otherwise pristine AlAs(110) surface, reaction CH3* + H* → CH4(g) (recombinative desorption) at two bonded surface atoms (Al-CH3 and As-H), in-plane supercell area of 1.36 nm² by transition-state theory on r2SCAN+rVV10 (remark: this method missed its lab check on barriers; a higher saddle may lie on the way) -> log₁₀(k/s⁻¹) for barrier crossing at 400 °C 3.1, log₁₀(k/s⁻¹) for barrier crossing at 550 °C 4.8, log₁₀(k/s⁻¹) for barrier crossing at 700 °C 6.1
InSb(110) clean surface, reaction GaCl3(g) → GaCl2* + Cl* (dissociative adsorption; GaCl2 goes to the Sb atom and Cl to the In atom) at two bonded surface atoms (bare In and bare Sb), A = 1.80 nm² per surface cell by transition-state theory on r2SCAN+rVV10 (remark: this method missed its lab check on barriers) -> log10 of the rate coefficient in s⁻¹ for crossing the barrier out of the adsorbed state at 300 °C 5.0, log10 of the rate coefficient in s⁻¹ for crossing the barrier out of the adsorbed state at 400 °C 6.2, log10 of the rate coefficient in s⁻¹ for crossing the barrier out of the adsorbed state at 500 °C 7.0
SiO$_{2}$ (amorphous, free surface OH: 1.4 nm⁻²), etch step (*O)2SiF2 + HF(g) + H2O(g) → (*O)SiF3 + *OH + H2O(g) (HF breaking the Si-O back bond, with H2O as the proton's relay; once the site has reacted with 1 HF), site: Si, initial bonds: F 1.58 Å, F 1.58 Å, O 1.59 Å, O 1.61 Å, bond broken: 1.61 Å, cell area: 1.45 nm² by transition-state theory on HSE06-D3(BJ)//r2SCAN+rVV10 (remark: r2SCAN+rVV10 missed its lab check on barriers; one patch of a glass that a learned potential made; one site of one small amorphous model; the surface is metastable, as it has a lower form) -> common logarithm of the rate coefficient in s⁻¹ for crossing the barrier from the adsorbed state at 25 °C -7.8, common logarithm of the rate coefficient in s⁻¹ for crossing the barrier from the adsorbed state at 250 °C 0.2, common logarithm of the rate coefficient in s⁻¹ for crossing the barrier from the adsorbed state at 600 °C 4.5
bare Co(0001) surface, reaction OMe* → H2C=O* + H* (ligand's decomposition on a metal; following MeOH → OMe* + H), A = 0.84 nm² per surface cell by transition-state theory on r2SCAN+rVV10 -> log10 of the rate constant in s⁻¹ at 100 °C 2.3, log10 of the rate constant in s⁻¹ at 200 °C 4.5, log10 of the rate constant in s⁻¹ at 300 °C 6.0, log10 of the rate constant in s⁻¹ at 400 °C 7.0
beta-ZrF$_{4}$ (100), ligand transfer F* + Ga(NMe2)3 → NMe2* + GaF(NMe2)2, which hands NMe2 to a top Zr atom (originally bonded to 6 F), surface area of 1.54 nm² per cell by transition-state theory on r2SCAN+rVV10 (remark: this method missed its lab check on barriers; a lower path may exist; the products lie above the transition state) -> log10 of the unimolecular rate constant in s⁻¹ at 150 °C, adsorbed state to transition state 5.2, log10 of the unimolecular rate constant in s⁻¹ at 250 °C, adsorbed state to transition state 6.6, log10 of the unimolecular rate constant in s⁻¹ at 350 °C, adsorbed state to transition state 7.6
otherwise Cl-covered Si(001)-2×1, reaction F* + H* → HF(g) (recombinative desorption) at the two atoms of one dimer (Si-F and Si-H), 2.36 nm² cell by transition-state theory on r2SCAN+rVV10 (remark: this method missed its lab check on barriers; the products lie above the transition state; the saddle may be that of another motion) -> log₁₀(k/s⁻¹) for barrier crossing at 400 °C -7.4, log₁₀(k/s⁻¹) for barrier crossing at 600 °C -2.4, log₁₀(k/s⁻¹) for barrier crossing at 800 °C 0.8, log₁₀(k/s⁻¹) for barrier crossing at 1000 °C 2.9
2×1-reconstructed Ge(001), otherwise H-terminated, reaction GeH2* → Ge* + H2(g) (elimination from an adsorbed fragment; the group's H leaves with one of its own H atoms) bridging neighbouring atoms of two dimers in one row (Ge and Ge), A = 2.56 nm² per surface cell by transition-state theory on r2SCAN+rVV10 (remark: not checked against measurements) -> log10 of the rate constant in s⁻¹ at 300 °C 0.4, log10 of the rate constant in s⁻¹ at 400 °C 2.4, log10 of the rate constant in s⁻¹ at 500 °C 3.9
hydroxylated bixbyite In2O3(111), with 3.4 bridging OH per nm², reaction O-H* + In(EtCp) → O-In* + EtCpH (first ligand exchange), 1.78 nm² cell by transition-state theory on rev-vdW-DF2//r2SCAN+rVV10 (remark: r2SCAN+rVV10 missed its lab check on barriers; a higher saddle may lie on the way; the products lie above the transition state) -> log10 of the rate coefficient in s⁻¹ for crossing the barrier out of the adsorbed state at 100 °C -6.2, log10 of the rate coefficient in s⁻¹ for crossing the barrier out of the adsorbed state at 200 °C -2.1, log10 of the rate coefficient in s⁻¹ for crossing the barrier out of the adsorbed state at 300 °C 0.5, log10 of the rate coefficient in s⁻¹ for crossing the barrier out of the adsorbed state at 400 °C 2.4
bare Cu(111) surface, reaction SiH2* → SiH* + H* (further dissociation; following SiH4 → SiH3* + H* and then SiH3* → SiH2* + H*; the grafted Si is bonded to three Cu of the surface), A = 0.88 nm² per surface cell by transition-state theory on r2SCAN+rVV10 (remark: not checked against measurements) -> log10 of the rate constant in s⁻¹ at 100 °C 11.3, log10 of the rate constant in s⁻¹ at 200 °C 11.6, log10 of the rate constant in s⁻¹ at 300 °C 11.9, log10 of the rate constant in s⁻¹ at 400 °C 12.1
Si(110) slab with the remaining surface sites capped by H atoms, reaction Ge2H5* + H* → GeH2* + GeH4(g) (elimination from an adsorbed fragment; the group's GeH3 leaves with the other site's H, and its Ge atom bonds to that site) at two bonded surface atoms (Ge-Ge2H5 and Ge-H), in-plane supercell area of 1.25 nm² by transition-state theory on HSE06-D3(BJ)//r2SCAN+rVV10 (remark: not checked against measurements; the saddle may be that of another motion; this method's largest rise lies between other states) -> log₁₀(k/s⁻¹) for barrier crossing at 400 °C -2.1, log₁₀(k/s⁻¹) for barrier crossing at 600 °C 1.8, log₁₀(k/s⁻¹) for barrier crossing at 800 °C 4.2, log₁₀(k/s⁻¹) for barrier crossing at 1000 °C 5.8
hydroxylated α-Al2O3(0001), with 15.3 bridging OH per nm², reaction O-H* + SnMe4 → O-SnMe3* + CH4 (first ligand exchange), 1.37 nm² cell by transition-state theory on rev-vdW-DF2//r2SCAN+rVV10 (remark: r2SCAN+rVV10 missed its lab check on barriers) -> common logarithm of the rate coefficient in s⁻¹ for reaction from the adsorbed state at T = 100 °C -9.5, common logarithm of the rate coefficient in s⁻¹ for reaction from the adsorbed state at T = 200 °C -4.8, common logarithm of the rate coefficient in s⁻¹ for reaction from the adsorbed state at T = 300 °C -1.8, common logarithm of the rate coefficient in s⁻¹ for reaction from the adsorbed state at T = 400 °C 0.4
pristine (10$\bar{1}$0) facet of hexagonal wurtzite ZnO, etch step *OH + *OH → *O + H2O(g) (H2O forming from OH and a neighbouring OH; once the site has reacted with 2 HBr), simulation cell of 1.34 nm² by transition-state theory on r2SCAN+rVV10 (remark: not checked against measurements; the initial surface may have a lower form; the products lie above the transition state) -> log10(k/s⁻¹) for barrier crossing at 25 °C -19.3, log10(k/s⁻¹) for barrier crossing at 250 °C -5.1, log10(k/s⁻¹) for barrier crossing at 600 °C 2.4